Within transition-state theory on rev-vdW-DF2//r2SCAN+rVV10 (no better than guessing on published processes), the initial uptake of tricarbonyl(trimethylenemethane)ruthenium after the inhibitor acetylacetone (enol) (100 Pa; a full layer wherever it stays) on bare Mo(110) surface relative to amorphous SiO2 with 4.1 OH nm⁻² (precursor supplied at 10 Pa) (remark: this method missed its lab check on sticking probabilities; first steps on ideal surfaces, not a film's selectivity; one patch of a glass that a learned potential made; the limits are for a further step that takes 1 s or no time; the reference surface relaxed to a lower form; the slab has a lower form; this approach missed its lab check on selectivity; uptake on Mo(110) may be too high) is found to have a lower bound on log10(r_uptake on Mo(110) / r_uptake on SiO2) at 250 °C of -22.4, a lower bound on log10(r_uptake on Mo(110) / r_uptake on SiO2) at 350 °C of -18.9, a log10(uptake rate on Mo(110) / uptake rate on SiO2) at 250 °C, upper limit of -20.0 and a log10(uptake rate on Mo(110) / uptake rate on SiO2) at 350 °C, upper limit of -14.9.